DFT results

compound & case & functional & remark & result \\
\hline
amorphous SiO$_{2}$ with 4.1 OH/nm² & Si2H6 adsorbed, 1.45 nm² cell & transition-state theory on rev-vdW-DF2//r2SCAN+rVV10 & not checked against measurements; one patch of a glass that a learned potential made; the slab has a lower form & Arrhenius parameter E$_{a}$ of molecular desorption at 250 °C 0.40 eV; log10 k$_{des}$ (k$_{des}$ in s⁻¹) for desorption of the intact molecule at 150 °C 10.6; log10 k$_{des}$ (k$_{des}$ in s⁻¹) for desorption of the intact molecule at 250 °C 11.5; log10 k$_{des}$ (k$_{des}$ in s⁻¹) for desorption of the intact molecule at 350 °C 12.1; log10 k$_{des}$ (k$_{des}$ in s⁻¹) for desorption of the intact molecule at 450 °C 12.5 \\
clean W(110) & MoOCl4 adsorbed on a full inhibitor layer of butanethiol (bound by BuSH → C4H9* + S* + ½ H2; 2.7 per nm²), less one molecule per cell,, 1.48 nm² cell & transition-state theory on rev-vdW-DF2//r2SCAN+rVV10 & not checked against measurements; with estimated vibrations & Arrhenius parameter E$_{a}$ of molecular desorption at 400 °C 4.48 eV; log10 k$_{des}$ (k$_{des}$ in s⁻¹) for desorption of the intact molecule at 250 °C -25.2; log10 k$_{des}$ (k$_{des}$ in s⁻¹) for desorption of the intact molecule at 400 °C -15.5; log10 k$_{des}$ (k$_{des}$ in s⁻¹) for desorption of the intact molecule at 550 °C -9.5 \\
amorphous Al$_{2}$O$_{3}$ with 7.2 OH/nm² & tetrakis(dimethylamido)hafnium adsorbed on a full inhibitor layer of ethanol (bound by EtOH + OH* → C2H5O* + H2O; 5.4 per nm²), less one molecule per cell,, 1.11 nm² cell & transition-state theory on HSE06-D3(BJ)//r2SCAN+rVV10 & not checked against measurements; one patch of a glass that a learned potential made; the slab has a lower form; with estimated vibrations & Arrhenius parameter E$_{a}$ of molecular desorption at 250 °C 0.83 eV; log10 k$_{des}$ (k$_{des}$ in s⁻¹) for desorption of the intact molecule at 150 °C 9.2; log10 k$_{des}$ (k$_{des}$ in s⁻¹) for desorption of the intact molecule at 250 °C 11.1; log10 k$_{des}$ (k$_{des}$ in s⁻¹) for desorption of the intact molecule at 350 °C 12.4 \\
amorphous HfO$_{2}$ with 6.7 OH/nm² & bis(ethylcyclopentadienyl)ruthenium adsorbed on a full inhibitor layer of (dimethylamino)trimethylsilane (bound by SiMe3(NMe2) + H* → SiC3H9* + C2H7N; 2.5 per nm²), 1.19 nm² cell & transition-state theory on rev-vdW-DF2//r2SCAN+rVV10 & not checked against measurements; one patch of a glass that a learned potential made; with estimated vibrations & Arrhenius parameter E$_{a}$ of molecular desorption at 250 °C 0.66 eV; log10 k$_{des}$ (k$_{des}$ in s⁻¹) for desorption of the intact molecule at 150 °C 10.3; log10 k$_{des}$ (k$_{des}$ in s⁻¹) for desorption of the intact molecule at 250 °C 11.9; log10 k$_{des}$ (k$_{des}$ in s⁻¹) for desorption of the intact molecule at 350 °C 12.9 \\
β-Si$_{3}$N$_{4}$(0001) slab carrying 6.0 OH and 6.0 NH surface groups per nm² & bis(cyclopentadienyl)ruthenium adsorbed, 1.50 nm² cell & transition-state theory on optB88-vdW//r2SCAN+rVV10 & not checked against measurements; the slab has a lower form & Arrhenius parameter E$_{a}$ of molecular desorption at 250 °C 0.64 eV; log10 k$_{des}$ (k$_{des}$ in s⁻¹) for desorption of the intact molecule at 150 °C 9.1; log10 k$_{des}$ (k$_{des}$ in s⁻¹) for desorption of the intact molecule at 250 °C 10.6; log10 k$_{des}$ (k$_{des}$ in s⁻¹) for desorption of the intact molecule at 350 °C 11.5; log10 k$_{des}$ (k$_{des}$ in s⁻¹) for desorption of the intact molecule at 450 °C 12.2 \\
amorphous TiO2 with 4.1 OH per nm² & H2O adsorbed on a full inhibitor layer of trimethoxy(propyl)silane (bound by Si(nPr)(OMe)3 + H* → SiC5H13O2* + CH4O; 2.0 per nm²), 1.46 nm² cell & transition-state theory on r2SCAN+rVV10 & this method missed its lab check on layers' densities and losses; one patch of a glass that a learned potential made; the reference surface relaxed to a lower form & Arrhenius parameter E$_{a}$ of molecular desorption at 250 °C 0.80 eV; log10 of the pre-exponential factor for molecular desorption in s⁻¹ at 250 °C 16.1; log10 k$_{des}$ (k$_{des}$ in s⁻¹) for desorption of the intact molecule at 150 °C 6.6; log10 k$_{des}$ (k$_{des}$ in s⁻¹) for desorption of the intact molecule at 250 °C 8.4; log10 k$_{des}$ (k$_{des}$ in s⁻¹) for desorption of the intact molecule at 350 °C 9.7; log10 k$_{des}$ (k$_{des}$ in s⁻¹) for desorption of the intact molecule at 450 °C 10.5 \\
bare TiN(100) & H2O adsorbed on a full inhibitor layer of acetic acid (bound by AcOH → C2H3O2* + ½ H2; 5.6 per nm²), 1.78 nm² cell & transition-state theory on r2SCAN+rVV10 & this method missed its lab check on layers' densities and losses & Arrhenius parameter E$_{a}$ of molecular desorption at 250 °C 0.63 eV; log10 of the pre-exponential factor for molecular desorption in s⁻¹ at 250 °C 15.7; log10 k$_{des}$ (k$_{des}$ in s⁻¹) for desorption of the intact molecule at 150 °C 8.2; log10 k$_{des}$ (k$_{des}$ in s⁻¹) for desorption of the intact molecule at 250 °C 9.7; log10 k$_{des}$ (k$_{des}$ in s⁻¹) for desorption of the intact molecule at 350 °C 10.6; log10 k$_{des}$ (k$_{des}$ in s⁻¹) for desorption of the intact molecule at 450 °C 11.3 \\
bare Mo(110) & benzenethiol adsorbed, 1.12 nm² cell & transition-state theory on rev-vdW-DF2//r2SCAN+rVV10 & this method missed its lab check on desorption & Arrhenius parameter E$_{a}$ of molecular desorption at 250 °C 3.47 eV; log10 k$_{des}$ (k$_{des}$ in s⁻¹) for desorption of the intact molecule at 150 °C -21.6; log10 k$_{des}$ (k$_{des}$ in s⁻¹) for desorption of the intact molecule at 250 °C -13.7; log10 k$_{des}$ (k$_{des}$ in s⁻¹) for desorption of the intact molecule at 350 °C -8.3; log10 k$_{des}$ (k$_{des}$ in s⁻¹) for desorption of the intact molecule at 450 °C -4.5 \\
clean Ru(0001) & dicarbonyl(cyclopentadienyl)(ethyl)ruthenium adsorbed on a full inhibitor layer of (dimethylamino)trimethylsilane (bound by SiMe3(NMe2) → SiC5H14N* + ½ H2; 1.9 per nm²), less one molecule per cell,, 1.57 nm² cell & transition-state theory on optB88-vdW//r2SCAN+rVV10 & not checked against measurements; with estimated vibrations & Arrhenius parameter E$_{a}$ of molecular desorption at 250 °C 2.84 eV; log10 k$_{des}$ (k$_{des}$ in s⁻¹) for desorption of the intact molecule at 150 °C -14.0; log10 k$_{des}$ (k$_{des}$ in s⁻¹) for desorption of the intact molecule at 250 °C -7.5; log10 k$_{des}$ (k$_{des}$ in s⁻¹) for desorption of the intact molecule at 350 °C -3.1 \\